Calculated properties

Task: estimate the r²SCAN result for CuKS4U (P-1, No. 2).
Answer: conduction-band density-of-states effective mass 8.1 m₀, 300 K effective density of conduction-band states NC 5.7e+20 per cm³, gap to the next-higher conduction band in the same spin channel 0.02 eV, spin splitting between the conduction band edges 0.01 eV, hole effective mass 7.8 m₀ and density of states effective mass of holes 7.6 m₀